{"compound": "STF-type SiO2 (380 K, 1 bar)", "method": "PBE-D3(BJ)", "energy above the quartz form [kJ/mol per T]": 10.8}